Calculated properties

RuBr(CO)2 → RuBr(CO) + CO (gas phase) | B2GP-PLYP-D3(BJ)//ωB97X-D3(BJ) (remark: not checked against measurements; a ground state's spin is unsure) | bond dissociation energy at 0 K: 2.36 eV